HSE06+D3(BJ) gives CBr3F (space group Pnma) (at 6 GPa) (remark: doubtful) an effective mass of electrons of 2.93 mₑ.
r²SCAN+D3(BJ) gives Ga5InTe3Se3 (space group Cm, #8) (+1% biaxial strain in the (001) plane, other dimensions held) an effective mass of electrons of 0.27 mₑ.
GGA-PBEsol predicts that ordered KBr0.8I0.2 (space group C2/m, #12) (on the lattice of Tl5Br4I) has an effective mass of electrons of 0.36 mₑ.
As measured, TiO2 (anatase, I41/amd) has an electron mass of 1 m_e (smallest effective mass, slightly oxygen-deficient). r²SCAN predicts that hollandite titanium dioxide (space group I4/m, #87) has an effective mass of electrons of 1.63 mₑ.
SCAN gives KClF6 (space group R-3m, #166) (+1.6% biaxial strain in the (11-20) plane) (remark: doubtful) an effective mass of electrons of 2.09 mₑ.
GGA-PBEsol gives Al3Ga3InAs7 (space group R3m, #160) (-1.5% biaxial strain in the (0001) plane) an effective mass of electrons of 0.05 mₑ.
GGA-PBEsol gives SnPb2SrTe3S (space group Pm, #6) (-2% uniaxial strain along [100]) (remark: doubtful) an effective mass of electrons of 0.20 mₑ.
GGA-PBEsol predicts that SnGeSc4S8 (space group R3m) (on the lattice of SnGeSc4Se8) has an effective mass of electrons of 1.05 mₑ.
LDA predicts that YLiO2 (space group P4/nmm, #129) has an effective mass of electrons of 0.53 mₑ.
r²SCAN gives NaIF (space group I4/mmm, #139) an effective mass of electrons of 0.60 mₑ.
vdW-DF-C09 predicts that Pb2Cd2SSe3 (space group P3m1, #156) has an effective mass of electrons of 0.28 mₑ.
r²SCAN+rVV10 gives PbBiF7 (space group P-1, #2) an effective mass of electrons of 0.93 mₑ.
PBEsol+U gives delta-vanadyl phosphate (+2% uniaxial strain along [001]) an effective mass of electrons of 3.00 mₑ.
r²SCAN predicts that Cd5Mg2STe6 (space group Cm, #8) (+2% uniaxial strain along [010]) has an effective mass of electrons of 0.14 mₑ.
GGA-PBEsol predicts that elpasolite cesium sodium scandium chloride (remark: doubtful: the result may have an error that comes from the set-up or the analysis) has an effective mass of electrons of 2.71 mₑ.
LDA predicts that Zr3Pt4P4 (space group I-42m) has an effective mass of electrons of 0.18 mₑ.